Simulation summary

r²SCAN+rVV10 shifted to the HSE06 gap run on C15H17N5O in P-1 finished: index of refraction at 589 nm for light polarized 24° from the c-axis = 1.53, refractive index n at 40° from [100] (λ = 589 nm) = 1.98, refractive index at 589 nm in a direction 25° from the b axis = 2.43
r²SCAN shifted to the HSE06 gap run on barium protactinium tantalum oxide (BaPaTaO₆) in P-31c, no. 163 finished: real part of the refractive index at 589 nm with the electric field perpendicular to c = 1.98, refractive index along the c axis at 589 nm = 1.83
r²SCAN shifted to the HSE06 gap run on strontium yttrium palladium oxide (SrY₂PdO₆) in P2₁/c, no. 14 finished: refractive index n at 10° from [100] (λ = 589 nm) = 2.25, index of refraction at 589 nm for light polarized 44° from the c-axis = 2.26, b-axis refractive index at 589 nm = 2.26
r²SCAN+U shifted to the HSE06 gap run on BaCdCoF6 in P-31c finished: real part of the refractive index at 589 nm with the electric field perpendicular to c = 1.51, refractive index along the c axis at 589 nm = 1.49
r²SCAN+rVV10 shifted to the HSE06 gap run on Rb3Ce2PuSe6 in C2/m finished: refractive index at 589 nm normal to the ab plane = 2.04, b-axis refractive index at 589 nm = 2.18, RI at 589 nm (along a) = 2.19
r²SCAN shifted to the HSE06 gap + SOC run on LiTl₃Te₂S₆ in C2/m, no. 12 finished: refractive index n at 15° from [100] (λ = 589 nm) = 4.64, b-axis refractive index at 589 nm = 4.93, index of refraction at 589 nm for light polarized 31° from the c-axis = 4.99
r²SCAN+rVV10 shifted to the HSE06 gap run on C₅H₅BBrNO₂ in P2₁/c, no. 14 finished: refractive index n at 7° from [100] (λ = 589 nm) = 1.65, n (λ = 589 nm, E nearly ⊥ ab) = 1.87, b-axis refractive index at 589 nm = 1.93
r²SCAN shifted to the HSE06 gap run on Zn₂ScSbO₆ in R3, no. 146 finished: real part of the refractive index at 589 nm with the electric field perpendicular to c = 2.01, refractive index along the c axis at 589 nm = 1.98
r²SCAN+rVV10 shifted to the HSE06 gap run on C₁₄H₁₂ClNO in Pc, no. 7 finished: b-axis refractive index at 589 nm = 1.61, index of refraction at 589 nm for light polarized 10° from the c-axis = 1.93, refractive index n at 16° from [100] (λ = 589 nm) = 2.39
r²SCAN shifted to the HSE06 gap run on cesium copper titanium sulfide (CsCu₃TiS₄) in P2₁/m, no. 11 finished: index of refraction at 589 nm for light polarized 8° from the c-axis = 2.48, b-axis refractive index at 589 nm = 2.58, RI at 589 nm (almost normal to the bc plane) = 2.85
r²SCAN+rVV10 shifted to the HSE06 gap run on Ca(N2H4)2(BH4)2 in C2/m finished: index of refraction at 589 nm for light polarized 31° from the c-axis = 1.61, b-axis refractive index at 589 nm = 1.62, refractive index n at 11° from [100] (λ = 589 nm) = 1.66
r²SCAN+U shifted to the HSE06 gap run on barium nickel tantalum oxide (Ba₄NiTa₁₀O₃₀) in C2, no. 5 finished: refractive index at 589 nm normal to the bc plane = 2.15, b-axis refractive index at 589 nm = 2.17, refractive index along the c axis at 589 nm = 2.20
r²SCAN+U shifted to the HSE06 gap run on Ca2CoTaO6 in P21/m finished: refractive index n at 35° from [100] (λ = 589 nm) = 2.19, index of refraction at 589 nm for light polarized 35° from the c-axis = 2.21, b-axis refractive index at 589 nm = 2.46
r²SCAN+rVV10 shifted to the HSE06 gap run on C₁₆H₂₁N₃ in Cc, no. 9 finished: index of refraction at 589 nm for light polarized 8° from the c-axis = 1.68, b-axis refractive index at 589 nm = 1.69, RI at 589 nm (almost normal to the bc plane) = 1.78
r²SCAN shifted to the HSE06 gap run on lead aluminum fluoride (Pb₃Al₂F₁₂) in P2₁/c, no. 14 finished: refractive index at 589 nm normal to the bc plane = 1.68, refractive index along the c axis at 589 nm = 1.69, b-axis refractive index at 589 nm = 1.69
r²SCAN shifted to the HSE06 gap + SOC run on KMgBi in P4/nmm finished: real part of the refractive index at 589 nm with the electric field perpendicular to c = 3.65, refractive index along the c axis at 589 nm = 3.47
r²SCAN+rVV10 shifted to the HSE06 gap run on barium strontium magnesium selenide (BaSrMgSe₃) in Pnma, no. 62 finished: RI at 589 nm (along a) = 2.35, b-axis refractive index at 589 nm = 2.32, refractive index along the c axis at 589 nm = 2.35
r²SCAN shifted to the HSE06 gap run on Ba2Ti6O11N2 in Cm finished: index of refraction at 589 nm for light polarized 19° from the c-axis = 2.31, b-axis refractive index at 589 nm = 2.36, refractive index n at 27° from [100] (λ = 589 nm) = 2.52
r²SCAN shifted to the HSE06 gap run on silver scandium tungsten oxide (AgScW₂O₈) in C2/c, no. 15 finished: b-axis refractive index at 589 nm = 2.24, index of refraction at 589 nm for light polarized 12° from the c-axis = 2.33, refractive index n at 12° from [100] (λ = 589 nm) = 2.43
r²SCAN shifted to the HSE06 gap run on Pr4O4(PO4)Cl in Pmn21 finished: RI at 589 nm (along a) = 1.87, b-axis refractive index at 589 nm = 1.93, refractive index along the c axis at 589 nm = 1.93
r²SCAN shifted to the HSE06 gap run on BaF2 in P63/mmc finished: real part of the refractive index at 589 nm with the electric field perpendicular to c = 1.61, refractive index along the c axis at 589 nm = 1.58 [observed: BaF2 (Fm-3m): refractive index = 1.47 (nominal over transparency range), refractive index = 1.45]
r²SCAN+U+rVV10 shifted to the HSE06 gap run on sodium indium vanadium chloride (Na₂InVCl₆) in P1, no. 1 finished: index of refraction at 589 nm for light polarized 38° from the c-axis = 1.66, index of refraction at 589 nm for light polarized 53° from the c-axis = 1.72, refractive index at 589 nm in a direction 35° from the b axis = 1.87
r²SCAN+U+rVV10 shifted to the HSE06 gap run on MnSnGe₂Br₈ in P-1, no. 2 finished: refractive index n at 47° from [100] (λ = 589 nm) = 2.41, index of refraction at 589 nm for light polarized 32° from the c-axis = 2.43, refractive index at 589 nm in a direction 35° from the b axis = 2.49
r²SCAN shifted to the HSE06 gap run on yttrium silver scandium sulfide (YAg₂ScS₄) in P2/m, no. 10 finished: n (λ = 589 nm, E nearly ⊥ ab) = 2.72, refractive index n at 3° from [100] (λ = 589 nm) = 2.80, b-axis refractive index at 589 nm = 2.86
r²SCAN shifted to the HSE06 gap run on Ba₂Ag(BO₃)₂ in C2/m, no. 12 finished: b-axis refractive index at 589 nm = 6.10, refractive index n at 3° from [100] (λ = 589 nm) = 1.80, n (λ = 589 nm, E nearly ⊥ ab) = 1.99
r²SCAN+rVV10 shifted to the HSE06 gap run on K2B2S5 in Pnma finished: RI at 589 nm (along a) = 2.07, b-axis refractive index at 589 nm = 1.72, refractive index along the c axis at 589 nm = 2.20
r²SCAN shifted to the HSE06 gap + SOC run on Pb₂GeBr₆ in P-31m, no. 162 finished: real part of the refractive index at 589 nm with the electric field perpendicular to c = 2.51, refractive index along the c axis at 589 nm = 2.38
r²SCAN+rVV10 shifted to the HSE06 gap run on cesium bismuth tin chloride (CsBiSnCl₆) in P312, no. 149 finished: real part of the refractive index at 589 nm with the electric field perpendicular to c = 1.93, refractive index along the c axis at 589 nm = 1.91
r²SCAN+rVV10 shifted to the HSE06 gap run on CH4N2S in Pmc21 finished: RI at 589 nm (along a) = 1.89, b-axis refractive index at 589 nm = 1.92, refractive index along the c axis at 589 nm = 1.69
r²SCAN+rVV10 shifted to the HSE06 gap run on K3FeSe3 in P21/c finished: b-axis refractive index at 589 nm = 2.32, RI at 589 nm (almost normal to the bc plane) = 2.33, index of refraction at 589 nm for light polarized 6° from the c-axis = 2.51
r²SCAN shifted to the HSE06 gap run on CsHSi₂O₅ in Pnma, no. 62 finished: RI at 589 nm (along a) = 1.53, b-axis refractive index at 589 nm = 1.53, refractive index along the c axis at 589 nm = 1.56
r²SCAN+rVV10 shifted to the HSE06 gap run on PbCu(SO4)(OH)2 in P21/m finished: refractive index n at 33° from [100] (λ = 589 nm) = 1.76, b-axis refractive index at 589 nm = 1.79, index of refraction at 589 nm for light polarized 18° from the c-axis = 1.79 [observed: refractive index = 1.83 (linarite, at 589 nm, birefringent, single value)]